crystal, symmetry, method, remark, result
SrMgF4, Cmc21, DD-r²SCANH with spin-orbit coupling, -, theoretical bandgap energy 12.78 eV
LuRhO3, Pnma, r²SCAN, -, net magnetic moment μ 0.00 Bohr magnetons per atom
MnFe4Ga, P3m1, "Meep, on r²SCAN", -, wire grid polarizer contrast ratio at 193 nm 18.2 dB; WGP transmittance at 193 nm 26 %
Ra3Si6O9N4, P3, r²SCAN, -, modulus of elasticity in shear 55 GPa; Young modulus 139 GPa
chalcopyrite-type LiPN2, -, r²SCAN, -, E_form -0.94 eV atom⁻¹
Sc2SiTe, R-3m, Boltzmann equation in r²SCAN, "without scattering by electrons; metallic, and in good metals electrons carry most of the heat; the lattice part leaves out scattering by electrons, so may be too high", "electronic thermal conductivity at 300 K from the Wiedemann–Franz law (r2SCAN) 34.00 W m⁻¹ K⁻¹; lattice thermal conductivity anisotropy ratio κ_max/κ_min at 300 K (BTE, r2SCAN) 1.03; smallest principal value of the lattice thermal conductivity tensor at 300 K calculated with the r²SCAN functional 8.75 W m⁻¹ K⁻¹; directionally averaged lattice thermal conductivity κL at 300 K from the r2SCAN phonon BTE 8.94 W m⁻¹ K⁻¹"
CoPt3, Pm-3m, r²SCAN, -, E_form -0.13 eV atom⁻¹
Li2BaSiS4, I-42m, r²SCAN+rVV10, -, B0 47 GPa
NbW2C2, R-3m, "the bands' velocities (r²SCAN, with PBEsol's spin-orbit correction)", -, "r²SCAN intraband plasma frequency with spin-orbit coupling correction, if any 5.62 eV"
La2SbI2, P-3m1, rev-vdW-DF2, -, volume per atom 38.9 Å^3/atom
Ba3Sr5MnTi7O24, Cm, r²SCAN+U, -, B0 145 GPa
HgAl2Te4, I-4, r²SCAN, -, "κL along a at 300 K (BTE, r2SCAN) 1.87 W m⁻¹ K⁻¹; lattice thermal conductivity along the b axis at 300 K (BTE, r2SCAN) 1.87 W m⁻¹ K⁻¹; lattice thermal conductivity along the c axis at 300 K (BTE, r2SCAN) 1.81 W m⁻¹ K⁻¹; phonon mean-free-path at a normalised accumulated thermal conductivity of 0.5 at 300 K (Peierls–Boltzmann equation, r²SCAN) 95.5 nm; directionally averaged lattice thermal conductivity κl at 300 K for a monoisotopic composition (Peierls–Boltzmann equation, r2SCAN) 1.87 W m⁻¹ K⁻¹; fractional four-phonon contribution to the inverse lifetime of heat-carrying phonons at 300 K from Boltzmann transport theory at the r2SCAN level 13.4 %"